{"formula": "Zr3Au2Zn4", "sg": "C2/m", "case": "(001) surface, 14.0 Å film", "xc": "r2SCAN meta-GGA", "mean distance to the nearest neighbour [Å]": 2.687, "distance between the film's outermost nuclei [Å]": 12.35, "shortest distance between two atoms [Å]": 2.539}